First-principles data

| Formula | Case | Theory | Remark | Result |
|---|---|---|---|---|
| H–Fe pair (neutral atoms, isolated) | lowest-energy electronic solution found, head-on encounter, energy as ECM | scalar-relativistic r2SCAN | not checked against measurements | distance of closest approach r0 at E = 1 eV 1.049 Å; distance of closest approach r0 at E = 3 eV 0.966 Å; distance of closest approach r0 at E = 10 eV 0.806 Å; distance of closest approach r0 at E = 30 eV 0.619 Å; distance of closest approach r0 at E = 100 eV 0.4268 Å; distance of closest approach r0 at E = 300 eV 0.2822 Å |
| an isolated pair of neutral Pd and Ta atoms | lowest electronic state found, head-on collision, by centre-of-mass energy | scalar-relativistic Hartree-Fock | not checked against measurements; lacks spin-orbit coupling, which matters here | distance of closest approach r0 at E = 1 eV 2.048 Å; distance of closest approach r0 at E = 3 eV 1.888 Å; distance of closest approach r0 at E = 10 eV 1.648 Å; distance of closest approach r0 at E = 30 eV 1.426 Å; distance of closest approach r0 at E = 100 eV 1.175 Å |
| N–Au pair (neutral atoms, isolated) | lowest-energy electronic solution found, head-on encounter, energy as ECM | scalar-relativistic Hartree-Fock | not checked against measurements | distance of closest approach r0 at E = 1 eV 1.776 Å; distance of closest approach r0 at E = 3 eV 1.578 Å; distance of closest approach r0 at E = 10 eV 1.348 Å; distance of closest approach r0 at E = 30 eV 1.127 Å; distance of closest approach r0 at E = 100 eV 0.883 Å; distance of closest approach r0 at E = 300 eV 0.679 Å |
| F–V pair (neutral atoms, isolated) | lowest-energy electronic solution found, head-on encounter, energy as ECM | scalar-relativistic MP2 | not checked against measurements | distance of closest approach r0 at E = 1 eV 1.294 Å; distance of closest approach r0 at E = 3 eV 1.248 Å; distance of closest approach r0 at E = 10 eV 1.141 Å; distance of closest approach r0 at E = 30 eV 0.978 Å; distance of closest approach r0 at E = 100 eV 0.752 Å; distance of closest approach r0 at E = 300 eV 0.567 Å |
| Be–K pair (neutral atoms, isolated) | lowest-energy electronic solution found, head-on encounter, energy as ECM | scalar-relativistic MP2 | not checked against measurements | distance of closest approach r0 at E = 1 eV 2.387 Å; distance of closest approach r0 at E = 3 eV 1.886 Å; distance of closest approach r0 at E = 10 eV 1.335 Å; distance of closest approach r0 at E = 30 eV 1.009 Å; distance of closest approach r0 at E = 100 eV 0.708 Å; distance of closest approach r0 at E = 300 eV 0.4576 Å |
| Cs–W pair (neutral atoms, isolated) | lowest-energy electronic solution found, head-on encounter, energy as ECM | scalar-relativistic LDA | not checked against measurements | distance of closest approach r0 at E = 300 eV 1.012 Å; distance of closest approach r0 at E = 1000 eV 0.756 Å; distance of closest approach r0 at E = 3000 eV 0.557 Å |
| H–As pair (neutral atoms, isolated) | lowest-energy electronic solution found, head-on encounter, energy as ECM | scalar-relativistic LDA | not checked against measurements | distance of closest approach r0 at E = 1 eV 1.054 Å; distance of closest approach r0 at E = 3 eV 0.991 Å; distance of closest approach r0 at E = 10 eV 0.856 Å; distance of closest approach r0 at E = 30 eV 0.676 Å; distance of closest approach r0 at E = 100 eV 0.4533 Å; distance of closest approach r0 at E = 300 eV 0.2918 Å |
| Tc–Cs pair (neutral atoms, isolated) | lowest-energy electronic solution found, head-on encounter, energy as ECM | scalar-relativistic CCSD(T) | not checked against measurements | distance of closest approach r0 at E = 1 eV 2.341 Å; distance of closest approach r0 at E = 3 eV 2.042 Å; distance of closest approach r0 at E = 10 eV 1.782 Å; distance of closest approach r0 at E = 30 eV 1.535 Å; distance of closest approach r0 at E = 100 eV 1.245 Å; distance of closest approach r0 at E = 300 eV 0.981 Å |
| Ar–Tc pair (neutral atoms, isolated) | lowest-energy electronic solution found, head-on encounter, energy as ECM | scalar-relativistic ωB97M-V | not checked against measurements | distance of closest approach r0 at E = 1000 eV 0.560 Å; distance of closest approach r0 at E = 3000 eV 0.3831 Å |
| V–W pair (neutral atoms, isolated) | lowest-energy electronic solution found, head-on encounter, energy as ECM | scalar-relativistic LDA | not checked against measurements | distance of closest approach r0 at E = 300 eV 0.832 Å; distance of closest approach r0 at E = 1000 eV 0.624 Å; distance of closest approach r0 at E = 3000 eV 0.4492 Å |
| V–Se pair (neutral atoms, isolated) | lowest-energy electronic solution found, head-on encounter, energy as ECM | scalar-relativistic r2SCAN | not checked against measurements | distance of closest approach r0 at E = 300 eV 0.784 Å; distance of closest approach r0 at E = 1000 eV 0.543 Å; distance of closest approach r0 at E = 3000 eV 0.381 Å |
| H–In pair (neutral atoms, isolated) | lowest-energy electronic solution found, head-on encounter, energy as ECM | scalar-relativistic MP2 | not checked against measurements | distance of closest approach r0 at E = 1000 eV 0.1993 Å; distance of closest approach r0 at E = 3000 eV 0.1067 Å |
| an isolated pair of neutral Co and Rh atoms | lowest electronic state found, head-on collision, by centre-of-mass energy | scalar-relativistic ωB97M-V | not checked against measurements | distance of closest approach r0 at E = 1000 eV 0.603 Å; distance of closest approach r0 at E = 3000 eV 0.428 Å |
| an isolated pair of neutral Mg and Co atoms | lowest electronic state found, head-on collision, by centre-of-mass energy | scalar-relativistic ωB97M-V | not checked against measurements | distance of closest approach r0 at E = 1 eV 1.981 Å; distance of closest approach r0 at E = 3 eV 1.739 Å; distance of closest approach r0 at E = 10 eV 1.408 Å; distance of closest approach r0 at E = 30 eV 1.127 Å; distance of closest approach r0 at E = 100 eV 0.871 Å; distance of closest approach r0 at E = 300 eV 0.642 Å |
| an isolated pair of neutral Ba and Hg atoms | lowest electronic state found, head-on collision, by centre-of-mass energy | scalar-relativistic PBE0 | not checked against measurements | distance of closest approach r0 at E = 1000 eV 0.785 Å; distance of closest approach r0 at E = 3000 eV 0.577 Å |
| an isolated pair of neutral Br atoms | lowest electronic state found, head-on collision, by centre-of-mass energy | scalar-relativistic CCSD(T) | not checked against measurements | distance of closest approach r0 at E = 1 eV 1.847 Å; distance of closest approach r0 at E = 3 eV 1.761 Å; distance of closest approach r0 at E = 10 eV 1.596 Å; distance of closest approach r0 at E = 30 eV 1.382 Å; distance of closest approach r0 at E = 100 eV 1.105 Å; distance of closest approach r0 at E = 300 eV 0.844 Å |
| In–Bi pair (neutral atoms, isolated) | lowest-energy electronic solution found, head-on encounter, energy as ECM | scalar-relativistic LDA | not checked against measurements; lacks spin-orbit coupling, which matters here | distance of closest approach r0 at E = 1 eV 2.079 Å; distance of closest approach r0 at E = 3 eV 1.971 Å; distance of closest approach r0 at E = 10 eV 1.779 Å; distance of closest approach r0 at E = 30 eV 1.551 Å; distance of closest approach r0 at E = 100 eV 1.280 Å |
| N–Re pair (neutral atoms, isolated) | lowest-energy electronic solution found, head-on encounter, energy as ECM | scalar-relativistic Hartree-Fock | not checked against measurements; lacks spin-orbit coupling, which matters here | distance of closest approach r0 at E = 3 eV 1.393 Å; distance of closest approach r0 at E = 10 eV 1.242 Å; distance of closest approach r0 at E = 30 eV 1.068 Å; distance of closest approach r0 at E = 100 eV 0.858 Å |
| H–Xe pair (neutral atoms, isolated) | lowest-energy electronic solution found, head-on encounter, energy as ECM | scalar-relativistic PBE0 | not checked against measurements | distance of closest approach r0 at E = 1 eV 1.816 Å; distance of closest approach r0 at E = 3 eV 1.457 Å; distance of closest approach r0 at E = 10 eV 1.114 Å; distance of closest approach r0 at E = 30 eV 0.838 Å; distance of closest approach r0 at E = 100 eV 0.568 Å; distance of closest approach r0 at E = 300 eV 0.3683 Å |
| C–Tc pair (neutral atoms, isolated) | lowest-energy electronic solution found, head-on encounter, energy as ECM | scalar-relativistic r2SCAN | not checked against measurements; r2SCAN's free Tc atom has a configuration that isn't the lowest in CCSD(T) | distance of closest approach r0 at E = 1 eV 1.252 Å; distance of closest approach r0 at E = 3 eV 1.216 Å; distance of closest approach r0 at E = 10 eV 1.126 Å; distance of closest approach r0 at E = 30 eV 0.990 Å; distance of closest approach r0 at E = 100 eV 0.801 Å; distance of closest approach r0 at E = 300 eV 0.605 Å |
| C–Pb pair (neutral atoms, isolated) | lowest-energy electronic solution found, head-on encounter, energy as ECM | scalar-relativistic LDA | not checked against measurements; lacks spin-orbit coupling, which matters here | distance of closest approach r0 at E = 1 eV 1.512 Å; distance of closest approach r0 at E = 3 eV 1.450 Å; distance of closest approach r0 at E = 10 eV 1.316 Å; distance of closest approach r0 at E = 30 eV 1.130 Å; distance of closest approach r0 at E = 100 eV 0.888 Å |
| He–Mn pair (neutral atoms, isolated) | lowest-energy electronic solution found, head-on encounter, energy as ECM | scalar-relativistic MP2 | not checked against measurements | distance of closest approach r0 at E = 1 eV 1.894 Å; distance of closest approach r0 at E = 3 eV 1.430 Å; distance of closest approach r0 at E = 10 eV 1.065 Å; distance of closest approach r0 at E = 30 eV 0.796 Å; distance of closest approach r0 at E = 100 eV 0.540 Å; distance of closest approach r0 at E = 300 eV 0.3652 Å |
| an isolated pair of neutral Sr and Tl atoms | lowest electronic state found, head-on collision, by centre-of-mass energy | scalar-relativistic r2SCAN | not checked against measurements; lacks spin-orbit coupling, which matters here | distance of closest approach r0 at E = 1 eV 2.415 Å; distance of closest approach r0 at E = 3 eV 2.202 Å; distance of closest approach r0 at E = 10 eV 1.889 Å; distance of closest approach r0 at E = 30 eV 1.575 Å; distance of closest approach r0 at E = 100 eV 1.245 Å |
| K–Sb pair (neutral atoms, isolated) | lowest-energy electronic solution found, head-on encounter, energy as ECM | scalar-relativistic PBE0 | not checked against measurements | distance of closest approach r0 at E = 1 eV 2.358 Å; distance of closest approach r0 at E = 3 eV 2.124 Å; distance of closest approach r0 at E = 10 eV 1.760 Å; distance of closest approach r0 at E = 30 eV 1.459 Å; distance of closest approach r0 at E = 100 eV 1.139 Å; distance of closest approach r0 at E = 300 eV 0.851 Å |
| Rb–Mo pair (neutral atoms, isolated) | lowest-energy electronic solution found, head-on encounter, energy as ECM | scalar-relativistic MP2 | not checked against measurements; less sure, as one determinant describes the pair poorly | distance of closest approach r0 at E = 1 eV 2.443 Å; distance of closest approach r0 at E = 3 eV 2.113 Å |
| F–Kr pair (neutral atoms, isolated) | lowest-energy electronic solution found, head-on encounter, energy as ECM | scalar-relativistic ωB97M-V | not checked against measurements | distance of closest approach r0 at E = 1 eV 1.832 Å; distance of closest approach r0 at E = 3 eV 1.620 Å; distance of closest approach r0 at E = 10 eV 1.349 Å; distance of closest approach r0 at E = 30 eV 1.102 Å; distance of closest approach r0 at E = 100 eV 0.862 Å; distance of closest approach r0 at E = 300 eV 0.654 Å |
| an isolated pair of neutral Y and Tl atoms | lowest electronic state found, head-on collision, by centre-of-mass energy | scalar-relativistic Hartree-Fock | not checked against measurements; lacks spin-orbit coupling, which matters here | distance of closest approach r0 at E = 1 eV 2.440 Å; distance of closest approach r0 at E = 3 eV 2.237 Å; distance of closest approach r0 at E = 10 eV 1.915 Å; distance of closest approach r0 at E = 30 eV 1.590 Å; distance of closest approach r0 at E = 100 eV 1.254 Å |
| He–Hg pair (neutral atoms, isolated) | lowest-energy electronic solution found, head-on encounter, energy as ECM | scalar-relativistic Hartree-Fock | not checked against measurements | distance of closest approach r0 at E = 1 eV 2.042 Å; distance of closest approach r0 at E = 3 eV 1.642 Å; distance of closest approach r0 at E = 10 eV 1.260 Å; distance of closest approach r0 at E = 30 eV 0.968 Å; distance of closest approach r0 at E = 100 eV 0.690 Å; distance of closest approach r0 at E = 300 eV 0.4865 Å |
| Fe–Te pair (neutral atoms, isolated) | lowest-energy electronic solution found, head-on encounter, energy as ECM | scalar-relativistic Hartree-Fock | not checked against measurements | distance of closest approach r0 at E = 1000 eV 0.620 Å; distance of closest approach r0 at E = 3000 eV 0.4448 Å |
| Br–Sr pair (neutral atoms, isolated) | lowest-energy electronic solution found, head-on encounter, energy as ECM | scalar-relativistic LDA | not checked against measurements | distance of closest approach r0 at E = 1 eV 1.965 Å; distance of closest approach r0 at E = 3 eV 1.888 Å; distance of closest approach r0 at E = 10 eV 1.714 Å; distance of closest approach r0 at E = 30 eV 1.468 Å; distance of closest approach r0 at E = 100 eV 1.147 Å; distance of closest approach r0 at E = 300 eV 0.871 Å |
| Ar–Cd pair (neutral atoms, isolated) | lowest-energy electronic solution found, head-on encounter, energy as ECM | scalar-relativistic PBE0 | not checked against measurements | distance of closest approach r0 at E = 1000 eV 0.583 Å; distance of closest approach r0 at E = 3000 eV 0.3948 Å |
| an isolated pair of neutral Mg and Sb atoms | lowest electronic state found, head-on collision, by centre-of-mass energy | scalar-relativistic MP2 | not checked against measurements; less sure, as one determinant describes the pair poorly; the basis may hold a barely bound electron too tightly | distance of closest approach r0 at E = 3000 eV 0.3549 Å |